DFT results

At the r2SCAN+rVV10 level, O2 adsorbed on a free monolayer of WSe2 (coverage 0.66 per nm², intact) shows a shortest non-bonded adsorbate O to surface Se distance of 3.59 Å and a largest change in d(O–O) from the free to the adsorbed molecule of 0.001 Å.
According to LDA, SrTiO3 (perovskite, 4 f.u.) with 1 Ga-for-Ti and 1 Ta-for-Ti substitutions (stress-free P4/m structure, most stable ordering found, pseudocubic frame with a ≤ b ≤ c) (remark: not checked against measurements; functionals disagree on whether it's polar; omits the quantum motion that keeps real SrTiO3 non-polar; includes local shifts around the defects) has a P_ionic from formal oxidation states of 0.0 μC/cm².
At the PBEsol + Boltzmann transport level, rock-salt LuS [Fm-3m, no. 225] (remark: the same calculation in r2SCAN missed its lab check; the mean free path is too short for Boltzmann transport to be reliable) shows an electron-phonon resistivity ρe-ph at T = 295 K of 19.1 μΩ cm, an electron-phonon resistivity ρe-ph at T = 373 K of 24.4 μΩ cm and an electron-phonon resistivity ρe-ph at T = 673 K of 44.2 μΩ cm.
According to rev-vdW-DF2, a 3-atom Ag cluster on bare GaAs(110) (lowest form found, unreacted with the surface) (remark: the same calculation in r2SCAN+rVV10 missed its lab check; the program warned about an electronic state) has a binding energy per atom relative to isolated adatoms (positive = bound) of 0.42 eV, an energy required to detach a single atom from the cluster onto the bare surface as an isolated adatom of 0.41 eV, an energy per atom relative to the bulk metal of 0.73 eV and a per-atom atomization energy of the supported cluster, to free atoms and the bare surface of 2.04 eV.
According to r2SCAN, an In atom (bonded to 5 O; 3.53 Å from the defect) at an O vacancy holding one H (charge +1; as H on metal; the missing O was bonded to 1 In and 3 Zn; nearest metals Zn at 1.7 Å, In at 2.2 Å, Zn at 2.4 Å, Zn at 2.5 Å and In at 3.3 Å) in a-InZnO (In:Zn = 1:1) (remark: not checked against measurements; a learned potential made the glass; without the cell's charged background, about 0.2 eV higher per unit of positive charge; with the core hole its sign may differ) has an In 1s XPS binding energy shift (initial-state approximation) referenced to the mean of all In sites in the defect-free film of -0.32 eV and an initial-state ΔBE(In 1s) vs. the same atom without the defect of -0.08 eV.
At the transition-state theory on r2SCAN+rVV10 level, Hf(NO3)4 adsorbed on a full inhibitor layer of acetic acid (bound by AcOH + OH* → C2H3O2* + H2O; 3.4 per nm²) on amorphous SiO2 with 4.1 OH/nm² (lateral cell area: 1.45 nm²) (remark: not checked against measurements; one patch of a glass that a learned potential made; the slab has a lower form; with estimated vibrations) shows an activation energy for molecular desorption from the Arrhenius equation at 250 °C of 1.49 eV, a log₁₀ of the Arrhenius prefactor for desorption of the intact molecule, in s⁻¹, at 250 °C of 20.5, a log10 of the rate coefficient for molecular desorption in s⁻¹ at 150 °C of 2.8, a log10 of the rate coefficient for molecular desorption in s⁻¹ at 250 °C of 6.2 and a log10 of the rate coefficient for molecular desorption in s⁻¹ at 350 °C of 8.5.
At the r2SCAN+rVV10 level, the reaction PH2C(CH3)3(g) → PHC(CH3)3* + H* (dissociative adsorption; PHC(CH3)3 goes to the In atom and H to the P atom) at two bonded surface atoms (bare In and bare P) on clean InP(110) slab (periodic cell with a 1.47 nm² cross section) shows a TS bond length of the new P-In bond of 2.56 Å, a TS bond length of the new H-P bond of 1.66 Å, a saddle-point distance R(P···H) of the bond broken in the reaction of 1.82 Å and a lower bound on the magnitude of the TS imaginary frequency of 752 1/cm.
According to r2SCAN-D4/SMD//B3LYP-D4, Si–H bond cleavage in the silicon cluster model SiH(SiH3)2-H by NH2O⁻ in aqueous solution (explicit solvation by 3 further H2O, 1 mol dm⁻³ etchant, by an associative mechanism) (remark: this method missed its lab check) has a Gibbs free energy barrier at 25 °C (largest rise from the reactants or any preceding minimum) of 62.0 kJ mol⁻¹ and a log₁₀(k_TST/s⁻¹) per bond (25 °C, [etchant] = 1 M) of 1.9.
According to optB88-vdW//r2SCAN+rVV10, TiCl4 adsorbed on a full inhibitor layer of butanethiol (bound by BuSH + OH* → C4H9S* + H2O; 2.7 per nm²) on amorphous TiO2 with 4.1 OH/nm² (lateral cell area: 1.46 nm²) (remark: not checked against measurements; one patch of a glass that a learned potential made) has an energy change on adsorption of the intact molecule (negative if bound) of -1.50 eV.
According to B2GP-PLYP-D3(BJ)//ωB97X-D3(BJ), gas-phase OsBr4 fragmenting into OsBr3 and atomic bromine (remark: not checked against measurements; a ground state's spin is unsure) has a 0 K bond dissociation energy of 2.82 eV.
According to scalar-relativistic r2SCAN, an isolated pair of neutral Cl atoms (lowest electronic state found, the interaction energy over the bare nuclei's repulsion) (remark: not checked against measurements) has a screening function of the repulsive pair potential at 1 Å of 0.0185, a screening function of the repulsive pair potential at 1.1 Å of 0.0124, a screening function of the repulsive pair potential at 1.2 Å of 0.00796, a screening function of the repulsive pair potential at 1.3 Å of 0.00485, a screening function of the repulsive pair potential at 1.4 Å of 0.00268 and a screening function of the repulsive pair potential at 1.5 Å of 0.00119.
At the r2SCAN+rVV10 level, an F atom (in F3S, which has no bond to the surface; bonded to S; one of 3 alike) of reacted SF6 (split into F3S (with no bond to the surface) and 3 × F (on Cu)) on Cu(111) (clean surface) (adsorption density 1.14 nm⁻²) (remark: other products may be lower) shows a F–S bond length of 1.56 Å and a height h above the top non-H atom of the adsorbate-free slab of 3.6 Å.